DFT results

Within DFT (PBEsol), the (010) surface of MgCdHgS3 in Imm2 (10.3 Å film) is found to have an ionization energy of 5.85 eV.
Ge6TeSeS4 in Cm was studied in DFT (PBEsol), where its mean interatomic distance between selenium and its 6 nearest neighbouring atoms equals 2.789 Å and its mean interatomic distance between sulfur and its 6 nearest neighbouring atoms equals 2.750 Å.
A Se_Cr^0 center (next to 3 S and 3 Se) in trigonal ordered CrS1.5Se0.5 in P3m1 (pure-element reservoirs, 24-atom supercell) was studied in vdW-DF-C09 (remark: doubtful: it includes the strain energy of another functional's geometry), where its formation energy E_f equals 5.47 eV.
A 2D sheet of Zr12S6Se17Cl was studied in r2SCAN meta-GGA (remark: doubtful), where its workfunction equals 5.01 eV.
Within DFT-LDA, monoclinic Ru3Co2Al5 in P2/m is found to have a DOS near EF (about ±0.4 eV) of 0.705 states/eV per atom.
Sc2IrNi3 in R-3m was studied in r2SCAN meta-GGA, where its mean atomic volume equals 14.2 Å^3/atom.
monoclinic ordered InSe0.5S0.5 in P2/m was studied in DFT (PBEsol), where its mean atomic volume equals 24.3 Å^3/atom.
monoclinic BaScCuSe3(010) surface in P21/m (slab thickness = 6.0 Å) was studied in r2SCAN meta-GGA, where its electron affinity (EA) equals 3.37 eV.
rhombohedral Hf2ZrNbN3(11-20) surface in R3m (slab thickness = 7.9 Å) was studied in BEEF-vdW, where its DOS near EF (about ±0.2 eV) equals 0.558 states/eV per atom.
As measured, bulk AuSn (B8_1, P63/mmc) has a band gap of 0 eV (a metal, no gap). Within TASK, orthorhombic AuSn(110) surface in Pnma (slab thickness = 9.9 Å) is found to have a calculated band-gap energy of 0.00 eV.
Within rMS-RPBEl, a P_In center in wurtzite InN (1 out of 24) (remark: doubtful: it includes the strain energy of another functional's geometry) is found to have a substitutional energy of -0.35 eV.
Within r2SCAN+SOC, rhombohedral Ta2NbWC3 in R3m is found to have a DOS near EF (about ±0.4 eV) of 0.349 states/eV per atom.
monoclinic Pd8SbSe2(100) surface in C2/m (slab thickness = 20.9 Å) was studied in HISS, where its DOS near EF (about ±0.2 eV) equals 0.290 states/eV per atom.
monoclinic Sr2Ag2In(100) surface in C2/c (slab thickness = 10.2 Å) was studied in r2SCAN meta-GGA, where its DOS near EF (about ±0.2 eV) equals 0.575 states/eV per atom.
A neutral H vacancy (site 1 of 2) in N2H3I3 in P21/m (32-atom cell, from the pure elements) was studied in r2SCAN+D3(BJ), where its formation energy E_f equals 2.20 eV.
Within r2SCAN meta-GGA, tetragonal Zr5MnSb2 in I4/mcm (remark: doubtful) is found to have a lowest zone-center optical phonon frequency (negative if imaginary) of 77.10 1/cm.
Within DFT-LDA, a Cu_Ge center in a sheet of Ge2AlTaO6 (1 out of 6) is found to have a workfunction of 6.03 eV.
Within r2SCAN meta-GGA, an O_N center (site 1 of 4) in orthorhombic ordered Sc0.875Al0.125N in Pmmm (1 out of 16) is found to have a substitutional energy of -2.96 eV.
A (100) film of Rb2AuCuTe2 (about 8 Å thick (on the ordered crystal's own axes), with K for the outermost Rb) was studied in HSE06 hybrid DFT, where its calculated direct band gap equals 2.168 eV.
Within MACE-MPA-0 (machine-learned potential), monoclinic SrCuMnTe3 in P21/m (remark: without LO-TO splitting) is found to have a maximum zone-center phonon frequency (no LO-TO splitting) of 173 1/cm.
Within r2SCAN meta-GGA, orthorhombic ordered CuIn0.5Al0.5S2 in Fmm2 is found to have a median energy of optical transitions of 5.701 eV.
Within r2SCAN+D3(BJ), orthorhombic Ca2PN3(001) surface in Cmce (slab thickness = 5.6 Å) is found to have a surface energy σ of 1.53 J/m².
The (100) surface of NiCu5 in C2/m (15.0 Å film) was studied in DFT-LDA, where its DOS near EF (about ±0.2 eV) equals 0.458 states/eV per atom.
Within HSE06 hybrid DFT, orthorhombic MgHg2S3 in Imm2 is found to have a calculated direct band gap of 1.504 eV.